DFT results

Compound & Symmetry & Functional & Result \\
\hline
Ti$_2$CaO$_5$ & Pmmn & r2SCAN & 44 component of the elastic stiffness tensor in Voigt notation 29.8 GPa; 55 component of the elastic stiffness tensor in Voigt notation 48.0 GPa; 66 component of the elastic stiffness tensor in Voigt notation 98.7 GPa \\
C$_{10}$H$_{10}$ClCrNO$_3$ & P$\bar{1}$ & r²SCAN+rVV10 & 45 component of the elastic stiffness tensor in Voigt notation 1.5 GPa; 46 component of the elastic stiffness tensor in Voigt notation 3.6 GPa; 56 component of the elastic stiffness tensor in Voigt notation -1.5 GPa \\
CrRhAsO6 & P-31c & r²SCAN+U & 11 component of the elastic stiffness tensor in Voigt notation 419 GPa; 12 component of the elastic stiffness tensor in Voigt notation 190 GPa; 13 component of the elastic stiffness tensor in Voigt notation 156 GPa; 33 component of the elastic stiffness tensor in Voigt notation 298 GPa; 44 component of the elastic stiffness tensor in Voigt notation 163 GPa; 15 component of the elastic stiffness tensor in Voigt notation 11.8 GPa \\
C$_2$H$_8$MnN$_{10}$ & P2$_1$ & r²SCAN+rVV10 & 46 component of the elastic stiffness tensor in Voigt notation 2.2 GPa \\
BiCa$_4$PO & I4mm & r2SCAN & 11 component of the elastic stiffness tensor in Voigt notation 112 GPa; 12 component of the elastic stiffness tensor in Voigt notation 30.0 GPa; 13 component of the elastic stiffness tensor in Voigt notation 25.0 GPa; 33 component of the elastic stiffness tensor in Voigt notation 93.8 GPa; 44 component of the elastic stiffness tensor in Voigt notation 35.0 GPa; 66 component of the elastic stiffness tensor in Voigt notation 42.8 GPa \\
C12H16Br2CuN4O2 & P-1 & r²SCAN+rVV10 & 11 component of the elastic stiffness tensor in Voigt notation 18.2 GPa; 12 component of the elastic stiffness tensor in Voigt notation 7.2 GPa; 13 component of the elastic stiffness tensor in Voigt notation 6.2 GPa; 22 component of the elastic stiffness tensor in Voigt notation 21.3 GPa; 23 component of the elastic stiffness tensor in Voigt notation 13.1 GPa; 33 component of the elastic stiffness tensor in Voigt notation 31.6 GPa \\
Rh$_2$YGeSi & P4/nmm & r2SCAN & 11 component of the elastic stiffness tensor in Voigt notation 232 GPa; 12 component of the elastic stiffness tensor in Voigt notation 115 GPa; 13 component of the elastic stiffness tensor in Voigt notation 135 GPa; 33 component of the elastic stiffness tensor in Voigt notation 222 GPa; 44 component of the elastic stiffness tensor in Voigt notation 57.6 GPa; 66 component of the elastic stiffness tensor in Voigt notation 65.9 GPa \\
Ga$_3$Ru$_4$Zr$_2$ & C2/m & r2SCAN & 11 component of the elastic stiffness tensor in Voigt notation 281 GPa; 12 component of the elastic stiffness tensor in Voigt notation 145 GPa; 13 component of the elastic stiffness tensor in Voigt notation 149 GPa; 22 component of the elastic stiffness tensor in Voigt notation 289 GPa; 23 component of the elastic stiffness tensor in Voigt notation 117 GPa; 33 component of the elastic stiffness tensor in Voigt notation 308 GPa \\
In$_2$ScBiO$_6$ & R3 & r2SCAN & 15 component of the elastic stiffness tensor in Voigt notation 7.4 GPa \\
In$_2$MnSe$_2$S$_2$ & C2 & r²SCAN+rVV10 & 11 component of the elastic stiffness tensor in Voigt notation 72.8 GPa; 12 component of the elastic stiffness tensor in Voigt notation 30.8 GPa; 13 component of the elastic stiffness tensor in Voigt notation 12.1 GPa; 22 component of the elastic stiffness tensor in Voigt notation 49.4 GPa; 23 component of the elastic stiffness tensor in Voigt notation 27.4 GPa; 33 component of the elastic stiffness tensor in Voigt notation 54.9 GPa \\
Ga$_2$Mg$_3$Ca$_2$ & C2/m & r2SCAN & 44 component of the elastic stiffness tensor in Voigt notation 34.7 GPa; 55 component of the elastic stiffness tensor in Voigt notation 15.6 GPa; 66 component of the elastic stiffness tensor in Voigt notation 35.6 GPa; 15 component of the elastic stiffness tensor in Voigt notation 1.3 GPa; 25 component of the elastic stiffness tensor in Voigt notation -2.1 GPa; 35 component of the elastic stiffness tensor in Voigt notation 5.6 GPa \\
FeNa$_3$Se$_3$ & P2$_1$/c & r2SCAN & 46 component of the elastic stiffness tensor in Voigt notation -3.2 GPa \\
SrZn(OH)$_4$·H$_2$O & P$\bar{1}$ & r2SCAN & 11 component of the elastic stiffness tensor in Voigt notation 62.9 GPa; 12 component of the elastic stiffness tensor in Voigt notation 35.0 GPa; 13 component of the elastic stiffness tensor in Voigt notation 30.2 GPa; 22 component of the elastic stiffness tensor in Voigt notation 52.7 GPa; 23 component of the elastic stiffness tensor in Voigt notation 25.3 GPa; 33 component of the elastic stiffness tensor in Voigt notation 72.3 GPa \\
Sc3ZnIn2 & P4/mmm & r2SCAN & 11 component of the elastic stiffness tensor in Voigt notation 102 GPa; 12 component of the elastic stiffness tensor in Voigt notation 60.9 GPa; 13 component of the elastic stiffness tensor in Voigt notation 65.7 GPa; 33 component of the elastic stiffness tensor in Voigt notation 93.0 GPa; 44 component of the elastic stiffness tensor in Voigt notation 70.1 GPa; 66 component of the elastic stiffness tensor in Voigt notation 67.0 GPa \\
La$_6$As$_2$TeS$_3$ & C2/m & r²SCAN+rVV10 & 44 component of the elastic stiffness tensor in Voigt notation 77.7 GPa; 55 component of the elastic stiffness tensor in Voigt notation 33.8 GPa; 66 component of the elastic stiffness tensor in Voigt notation 29.1 GPa; 15 component of the elastic stiffness tensor in Voigt notation 22.7 GPa; 25 component of the elastic stiffness tensor in Voigt notation -11.8 GPa; 35 component of the elastic stiffness tensor in Voigt notation -9.9 GPa \\
Y3FeSe & P21/m & r2SCAN & 46 component of the elastic stiffness tensor in Voigt notation 5.5 GPa \\
RhZr$_5$ & Cmmm & r2SCAN & 11 component of the elastic stiffness tensor in Voigt notation 150 GPa; 12 component of the elastic stiffness tensor in Voigt notation 58.0 GPa; 13 component of the elastic stiffness tensor in Voigt notation 92.8 GPa; 22 component of the elastic stiffness tensor in Voigt notation 170 GPa; 23 component of the elastic stiffness tensor in Voigt notation 87.5 GPa; 33 component of the elastic stiffness tensor in Voigt notation 140 GPa \\
filled skutterudite Fe$_4$TbP$_{12}$ & - & r2SCAN & 11 component of the elastic stiffness tensor in Voigt notation 347 GPa; 12 component of the elastic stiffness tensor in Voigt notation 76.8 GPa; 44 component of the elastic stiffness tensor in Voigt notation 123 GPa \\
BaZr$_4$P$_6$O$_{24}$ & R$\bar{3}$ & r2SCAN & 11 component of the elastic stiffness tensor in Voigt notation 97.1 GPa; 12 component of the elastic stiffness tensor in Voigt notation 13.4 GPa; 13 component of the elastic stiffness tensor in Voigt notation 54.3 GPa; 33 component of the elastic stiffness tensor in Voigt notation 154 GPa; 44 component of the elastic stiffness tensor in Voigt notation 66.0 GPa; 14 component of the elastic stiffness tensor in Voigt notation -13.5 GPa \\
Ru2GeAs & Pmc21 & r2SCAN & 44 component of the elastic stiffness tensor in Voigt notation 87.2 GPa; 55 component of the elastic stiffness tensor in Voigt notation 120 GPa; 66 component of the elastic stiffness tensor in Voigt notation 109 GPa \\
Mg$_2$Ba$_3$Sb$_4$ & C2/m & r²SCAN+rVV10 & 11 component of the elastic stiffness tensor in Voigt notation 68.9 GPa; 12 component of the elastic stiffness tensor in Voigt notation 19.3 GPa; 13 component of the elastic stiffness tensor in Voigt notation 16.9 GPa; 22 component of the elastic stiffness tensor in Voigt notation 63.7 GPa; 23 component of the elastic stiffness tensor in Voigt notation 30.8 GPa; 33 component of the elastic stiffness tensor in Voigt notation 60.4 GPa \\
Pt$_4$Ho$_3$ & R$\bar{3}$ & r2SCAN & 15 component of the elastic stiffness tensor in Voigt notation -4.1 GPa \\
In$_3$RuMgLa & Pmma & r2SCAN & 11 component of the elastic stiffness tensor in Voigt notation 90.1 GPa; 12 component of the elastic stiffness tensor in Voigt notation 55.5 GPa; 13 component of the elastic stiffness tensor in Voigt notation 56.0 GPa; 22 component of the elastic stiffness tensor in Voigt notation 103 GPa; 23 component of the elastic stiffness tensor in Voigt notation 57.1 GPa; 33 component of the elastic stiffness tensor in Voigt notation 106 GPa \\
Mo$_3$W$_8$Ta & C2/m & r2SCAN & 44 component of the elastic stiffness tensor in Voigt notation 167 GPa; 55 component of the elastic stiffness tensor in Voigt notation 130 GPa; 66 component of the elastic stiffness tensor in Voigt notation 132 GPa; 15 component of the elastic stiffness tensor in Voigt notation -0.1 GPa; 25 component of the elastic stiffness tensor in Voigt notation 0.3 GPa; 35 component of the elastic stiffness tensor in Voigt notation -1.1 GPa \\
Al$_2$EuS$_4$ & Cccm & r2SCAN & 11 component of the elastic stiffness tensor in Voigt notation 132 GPa; 12 component of the elastic stiffness tensor in Voigt notation 21.4 GPa; 13 component of the elastic stiffness tensor in Voigt notation 21.7 GPa; 22 component of the elastic stiffness tensor in Voigt notation 63.7 GPa; 23 component of the elastic stiffness tensor in Voigt notation 20.3 GPa; 33 component of the elastic stiffness tensor in Voigt notation 67.1 GPa \\
CaSb$_3$Se$_6$ & P2$_1$/m & r²SCAN+rVV10 & 46 component of the elastic stiffness tensor in Voigt notation 5.8 GPa \\
Pd$_8$Mg$_2$As & P4/mmm & r2SCAN & 11 component of the elastic stiffness tensor in Voigt notation 192 GPa; 12 component of the elastic stiffness tensor in Voigt notation 127 GPa; 13 component of the elastic stiffness tensor in Voigt notation 123 GPa; 33 component of the elastic stiffness tensor in Voigt notation 189 GPa; 44 component of the elastic stiffness tensor in Voigt notation 62.1 GPa; 66 component of the elastic stiffness tensor in Voigt notation 73.0 GPa \\
SiP$_2$O$_7$ & P6$_3$/m & r2SCAN & 11 component of the elastic stiffness tensor in Voigt notation 182 GPa; 12 component of the elastic stiffness tensor in Voigt notation -5.5 GPa; 13 component of the elastic stiffness tensor in Voigt notation 53.9 GPa; 33 component of the elastic stiffness tensor in Voigt notation 371 GPa; 44 component of the elastic stiffness tensor in Voigt notation 48.4 GPa \\
PbCu$_4$P$_{10}$ & R3m & r2SCAN & 11 component of the elastic stiffness tensor in Voigt notation 150 GPa; 12 component of the elastic stiffness tensor in Voigt notation 38.9 GPa; 13 component of the elastic stiffness tensor in Voigt notation 35.9 GPa; 33 component of the elastic stiffness tensor in Voigt notation 188 GPa; 44 component of the elastic stiffness tensor in Voigt notation 53.5 GPa; 14 component of the elastic stiffness tensor in Voigt notation 18.7 GPa \\
NH$_6$VP$_2$O$_6$ & Cmc2$_1$ & r²SCAN+U+rVV10 & 11 component of the elastic stiffness tensor in Voigt notation 196 GPa; 12 component of the elastic stiffness tensor in Voigt notation 60.0 GPa; 13 component of the elastic stiffness tensor in Voigt notation 28.4 GPa; 22 component of the elastic stiffness tensor in Voigt notation 160 GPa; 23 component of the elastic stiffness tensor in Voigt notation 28.6 GPa; 33 component of the elastic stiffness tensor in Voigt notation 45.2 GPa \\
Li$_2$Cu$_2$O$_9$S$_2$ & P4$_2$ & r2SCAN & 11 component of the elastic stiffness tensor in Voigt notation 66.2 GPa; 12 component of the elastic stiffness tensor in Voigt notation 11.8 GPa; 13 component of the elastic stiffness tensor in Voigt notation 24.0 GPa; 33 component of the elastic stiffness tensor in Voigt notation 145 GPa; 44 component of the elastic stiffness tensor in Voigt notation 17.5 GPa; 66 component of the elastic stiffness tensor in Voigt notation 30.9 GPa \\
Ta$_4$FeCoO$_{12}$ & Cmmm & r²SCAN+U & 44 component of the elastic stiffness tensor in Voigt notation 83.9 GPa; 55 component of the elastic stiffness tensor in Voigt notation 79.1 GPa; 66 component of the elastic stiffness tensor in Voigt notation 45.6 GPa \\